Computed values

Formula & Symmetry & System & Theory & Remark & Result \\
\hline
SnSb2Te4 & R-3m & vanadium incorporated on the Sb sublattice, 1 in 8 & DFT-r2SCAN & doubtful: the moment doesn't fit the electron count, so bands are partly filled on this k-mesh & cell spin magnetic moment 2.104 Bohr magnetons; largest local spin magnetic moment μ_spin 2.541 Bohr magnetons \\
ordered LaAs0.5Sb0.5 & R-3m & - & DFT-r2SCAN & - & lattice parameter a 4.499 Å; unit-cell edge length c 22.19 Å \\
ordered Ga0.75Al0.25P0.75As0.25 & Pmm2 & neutral V(Al) defect (next to 2 As and 2 P), 32-atom cell, from the pure elements & DFT-r2SCAN & - & defect formation energy 4.8 eV \\
Y4Au3Al & Pmm2 & - & r2SCAN+SOC & - & density of states within about 0.4 eV of the Fermi energy 0.741 states/eV per atom \\